First-principles data

WGe2 (tungsten digermanide) (Pnma) was studied in r2SCAN, where its Drude plasma energy ħΩ_p equals 1.63 eV, its rms Fermi velocity ⟨v_F²⟩^(1/2) equals 3.77 ×10⁵ m/s, its ρ_0λ product equals 73.6 ×10⁻¹⁶ Ω m², its lowest plasma frequency ω_p equals 1.47 eV, its ω_p,max equals 1.81 eV and its resistivity–mean free path product along the best axis equals 58.8 ×10⁻¹⁶ Ω m².
Within r2SCAN, Ni6SiSe2 (I4mm) is found to have a Drude plasma energy ħΩ_p of 2.32 eV, an rms Fermi velocity ⟨v_F²⟩^(1/2) of 2.58 ×10⁵ m/s, a ρ_0λ product of 26.0 ×10⁻¹⁶ Ω m², a lowest plasma frequency ω_p of 1.02 eV, an ω_p,max of 2.75 eV and a resistivity–mean free path product along the best axis of 18.8 ×10⁻¹⁶ Ω m².
Sr2PdPtAl4 (Amm2) was studied in r2SCAN, where its Drude plasma energy ħΩ_p equals 4.20 eV, its rms Fermi velocity ⟨v_F²⟩^(1/2) equals 5.75 ×10⁵ m/s, its ρ_0λ product equals 17.2 ×10⁻¹⁶ Ω m², its lowest plasma frequency ω_p equals 3.46 eV, its ω_p,max equals 4.63 eV and its resistivity–mean free path product along the best axis equals 14.8 ×10⁻¹⁶ Ω m².
Within r2SCAN, Pd2Ag3Au (P-3m1) is found to have a Drude plasma energy ħΩ_p of 5.86 eV, an rms Fermi velocity ⟨v_F²⟩^(1/2) of 7.46 ×10⁵ m/s, a ρ_0λ product of 11.9 ×10⁻¹⁶ Ω m², a lowest plasma frequency ω_p of 5.75 eV, an ω_p,max of 5.92 eV and a resistivity–mean free path product along the best axis of 11.3 ×10⁻¹⁶ Ω m².
TaIrAl2 (P4/mmm) was studied in r2SCAN, where its Drude plasma energy ħΩ_p equals 4.90 eV, its rms Fermi velocity ⟨v_F²⟩^(1/2) equals 7.78 ×10⁵ m/s, its ρ_0λ product equals 16.4 ×10⁻¹⁶ Ω m², its lowest plasma frequency ω_p equals 4.81 eV, its ω_p,max equals 5.07 eV and its resistivity–mean free path product along the best axis equals 15.6 ×10⁻¹⁶ Ω m².
Ni2Pt3Au (P4/mmm) was studied in r2SCAN, where its Drude plasma energy ħΩ_p equals 6.38 eV, its rms Fermi velocity ⟨v_F²⟩^(1/2) equals 5.10 ×10⁵ m/s, its ρ_0λ product equals 7.95 ×10⁻¹⁶ Ω m², its lowest plasma frequency ω_p equals 5.78 eV, its ω_p,max equals 6.66 eV and its resistivity–mean free path product along the best axis equals 7.16 ×10⁻¹⁶ Ω m².
Within r2SCAN, CaEu2IrO6 (P21/c) is found to have a Drude plasma energy ħΩ_p of 0.77 eV, an rms Fermi velocity ⟨v_F²⟩^(1/2) of 0.65 ×10⁵ m/s, a ρ_0λ product of 61.7 ×10⁻¹⁶ Ω m², a lowest plasma frequency ω_p of 0.54 eV, an ω_p,max of 1.06 eV and a resistivity–mean free path product along the best axis of 35.2 ×10⁻¹⁶ Ω m².
YAg2CuF8 (P-1) was studied in r²SCAN+U, where its Drude plasma energy ħΩ_p equals 0.63 eV, its rms Fermi velocity ⟨v_F²⟩^(1/2) equals 0.84 ×10⁵ m/s, its ρ_0λ product equals 112 ×10⁻¹⁶ Ω m², its lowest plasma frequency ω_p equals 0.34 eV, its ω_p,max equals 0.88 eV and its resistivity–mean free path product along the best axis equals 60.4 ×10⁻¹⁶ Ω m².
Within r2SCAN, SrPd2Ag3 (P6/mmm) is found to have a Drude plasma energy ħΩ_p of 5.39 eV, an rms Fermi velocity ⟨v_F²⟩^(1/2) of 8.86 ×10⁵ m/s, a ρ_0λ product of 15.8 ×10⁻¹⁶ Ω m², a lowest plasma frequency ω_p of 5.31 eV, an ω_p,max of 5.54 eV and a resistivity–mean free path product along the best axis of 14.6 ×10⁻¹⁶ Ω m².
Ti15NbO32 (P-4m2) was studied in r²SCAN+U, where its Drude plasma energy ħΩ_p equals 1.46 eV, its rms Fermi velocity ⟨v_F²⟩^(1/2) equals 3.09 ×10⁵ m/s, its ρ_0λ product equals 75.2 ×10⁻¹⁶ Ω m², its lowest plasma frequency ω_p equals 0.39 eV, its ω_p,max equals 1.77 eV and its resistivity–mean free path product along the best axis equals 52.2 ×10⁻¹⁶ Ω m².
YNiGa6 (P4/mmm) was studied in r2SCAN, where its Drude plasma energy ħΩ_p equals 5.15 eV, its rms Fermi velocity ⟨v_F²⟩^(1/2) equals 8.76 ×10⁵ m/s, its ρ_0λ product equals 17.6 ×10⁻¹⁶ Ω m², its lowest plasma frequency ω_p equals 3.85 eV, its ω_p,max equals 5.69 eV and its resistivity–mean free path product along the best axis equals 14.9 ×10⁻¹⁶ Ω m².
Within r2SCAN, SrLa5Mg6 (Immm) is found to have a Drude plasma energy ħΩ_p of 2.35 eV, an rms Fermi velocity ⟨v_F²⟩^(1/2) of 2.71 ×10⁵ m/s, a ρ_0λ product of 27.1 ×10⁻¹⁶ Ω m², a lowest plasma frequency ω_p of 2.23 eV, an ω_p,max of 2.51 eV and a resistivity–mean free path product along the best axis of 22.7 ×10⁻¹⁶ Ω m².
ZrPt9Al2 (P4/mmm) was studied in r2SCAN, where its Drude plasma energy ħΩ_p equals 3.47 eV, its rms Fermi velocity ⟨v_F²⟩^(1/2) equals 3.56 ×10⁵ m/s, its ρ_0λ product equals 16.2 ×10⁻¹⁶ Ω m², its lowest plasma frequency ω_p equals 3.25 eV, its ω_p,max equals 3.58 eV and its resistivity–mean free path product along the best axis equals 15.1 ×10⁻¹⁶ Ω m².
Within r2SCAN, Ni3CuSi6 (R-3m) is found to have a Drude plasma energy ħΩ_p of 5.62 eV, an rms Fermi velocity ⟨v_F²⟩^(1/2) of 9.95 ×10⁵ m/s, a ρ_0λ product of 15.7 ×10⁻¹⁶ Ω m², a lowest plasma frequency ω_p of 3.12 eV, an ω_p,max of 6.52 eV and a resistivity–mean free path product along the best axis of 11.7 ×10⁻¹⁶ Ω m².
SrLa2Rh2 (C2/m) was studied in r2SCAN, where its Drude plasma energy ħΩ_p equals 2.35 eV, its rms Fermi velocity ⟨v_F²⟩^(1/2) equals 3.15 ×10⁵ m/s, its ρ_0λ product equals 30.9 ×10⁻¹⁶ Ω m², its lowest plasma frequency ω_p equals 1.84 eV, its ω_p,max equals 2.58 eV and its resistivity–mean free path product along the best axis equals 26.0 ×10⁻¹⁶ Ω m².
Y3Ru2Ge (P4/mmm) was studied in r2SCAN, where its Drude plasma energy ħΩ_p equals 4.72 eV, its rms Fermi velocity ⟨v_F²⟩^(1/2) equals 6.81 ×10⁵ m/s, its ρ_0λ product equals 15.9 ×10⁻¹⁶ Ω m², its lowest plasma frequency ω_p equals 3.59 eV, its ω_p,max equals 5.19 eV and its resistivity–mean free path product along the best axis equals 13.4 ×10⁻¹⁶ Ω m².